Computed values

Within r2SCAN meta-GGA, MgCd₃Hf₄Bi₄ in Amm2 is found to have a formation enthalpy of -0.17 eV/atom.